Calculated properties

Formula & Case & Method & Remark & Result \\
\hline
OH-terminated α-cristobalite SiO2(101) (4.9 single silanols/nm²) & etch step (*NH)(*O)2SiF + HCl(g) → (*O)2SiClF···*NH2 (HCl adding across the Si-N back bond; NH in place of one of the site's O neighbours), in-plane supercell area: 1.63 nm2 & transition-state theory on ωB97M-V//r2SCAN+rVV10 & r2SCAN+rVV10 missed its lab check on barriers & log10 of the rate of crossing the barrier in s⁻¹ (from the gas at 1 Torr, per free site, 25 °C) -7.4; log10 of the rate of crossing the barrier in s⁻¹ (from the gas at 1 Torr, per free site, 250 °C) -3.3; log10 of the rate of crossing the barrier in s⁻¹ (from the gas at 1 Torr, per free site, 600 °C) -1.1; log10 of the rate constant of crossing the barrier in s⁻¹ (from the adsorbed state, 25 °C) -2.5; log10 of the rate constant of crossing the barrier in s⁻¹ (from the adsorbed state, 250 °C) 3.6; log10 of the rate constant of crossing the barrier in s⁻¹ (from the adsorbed state, 600 °C) 6.7 \\
Si(100)(2×1) with two Cl atoms per dimer (one on each Si) & etch step (*Si)2(*SiCl)SnCl + HCl(g) → (*Si)(*SiCl)SnCl2 + *SiH (HCl breaking the Sn-Si back bond; Sn in place of the reacting Si atom), lateral cell size: 1.18 nm² & transition-state theory on rev-vdW-DF2//r2SCAN+rVV10 & r2SCAN+rVV10 missed its lab check on barriers; a higher saddle may lie on the way; a lower path may exist & log10 of the rate of crossing the barrier in s⁻¹ (from the gas at 1 Torr, per free site, 25 °C) -17.9; log10 of the rate of crossing the barrier in s⁻¹ (from the gas at 1 Torr, per free site, 250 °C) -9.0; log10 of the rate of crossing the barrier in s⁻¹ (from the gas at 1 Torr, per free site, 600 °C) -4.1; log10 of the rate constant of crossing the barrier in s⁻¹ (from the adsorbed state, 25 °C) -11.6; log10 of the rate constant of crossing the barrier in s⁻¹ (from the adsorbed state, 250 °C) -1.7 \\
Si(001)-(2×1) with all other surface sites capped by H & reaction Si2H6(g) → SiH3* + SiH3* (dissociative adsorption) at the two atoms of one dimer (bare Ge and bare Ge), 2.36 nm² simulation cell & transition-state theory on r2SCAN+rVV10 & this method missed its lab check on barriers & log10 of the rate of crossing the barrier in s⁻¹ (from the gas at 1 Torr, per free site, 400 °C) -1.3; log10 of the rate of crossing the barrier in s⁻¹ (from the gas at 1 Torr, per free site, 600 °C) -0.5; log10 of the rate of crossing the barrier in s⁻¹ (from the gas at 1 Torr, per free site, 800 °C) 0.0; log10 of the rate of crossing the barrier in s⁻¹ (from the gas at 1 Torr, per free site, 1000 °C) 0.4; log10 of the rate constant of crossing the barrier in s⁻¹ (from the adsorbed state, 400 °C) 6.4; log10 of the rate constant of crossing the barrier in s⁻¹ (from the adsorbed state, 600 °C) 7.7 \\